Within scalar-relativistic r2SCAN, a free pair of neutral tellurium and osmium atoms (lowest unrestricted SCF solution located) is found to have a S² expectation value at an internuclear distance of 0.9 Å of 2.01, a S² expectation value at an internuclear distance of 1 Å of 2.01, a S² expectation value at an internuclear distance of 1.1 Å of 2.01, a S² expectation value at an internuclear distance of 1.2 Å of 2.02, a S² expectation value at an internuclear distance of 1.3 Å of 2.01 and a S² expectation value at an internuclear distance of 1.4 Å of 0.00.